{"formula": "ZrIrSi", "case": "(100) thin film, about 13 Å thick, with germanium in place of the outermost silicon", "xc": "optB88-vdW", "N(E) within ~0.2 eV of EF [states/eV per atom]": 0.672}
{"formula": "Al8C3N4", "sg": "R-3m", "case": "Be_Al (next to 3 C), 1/24 substitution", "xc": "OFR2", "remark": "doubtful: it includes the strain energy of another functional's geometry", "ΔE_sub [eV]": 0.90}
{"formula": "MgAgPdZn", "sg": "Pmmm", "xc": "HSEsol+SOC", "remark": "doubtful: it relaxed to a cell whose proportions differ from the given one's by over 8%", "N(E) within ~0.4 eV of EF [states/eV per atom]": 0.282, "mixing energy relative to MgAg2Zn and MgPd2Zn in the P4/mmm structure [meV per atom]": 24.63}
{"formula": "Fe3Ga", "case": "(10-10) thin film, ~13 Å thick", "xc": "PBEsol+DMFT", "largest local d moment surviving at long times in the paramagnet [Bohr magnetons]": 2.124, "largest equal-time local magnetic moment of any d shell [Bohr magnetons]": 2.511}
{"formula": "Ba5RhAu2(010) slab", "sg": "Pbam", "case": "13.4 Å thick", "xc": "HISS", "remark": "doubtful: the cells may differ in a second way, such as a distortion that only some of them made, so their differences needn't come from the stated change", "vacuum work function [eV]": 2.33}
{"formula": "Y2Ni3Cu", "sg": "P63/mmc", "xc": "DFT (r2SCAN)", "a-axis lattice constant [angstrom]": 5.136, "lattice parameter c [angstrom]": 8.132}
{"formula": "Hf7ZrN6", "sg": "Pm", "case": "neutral O_i, 28-atom simulation cell", "xc": "HSE03", "N(E) within ~0.4 eV of EF [states/eV per atom]": 0.277}
{"formula": "Ta5W4Ru", "sg": "P4/mmm", "case": "(110) surface, 6.8 Å film", "xc": "DFT-PBEsol", "N(E) within ~0.2 eV of EF [states/eV per atom]": 1.004}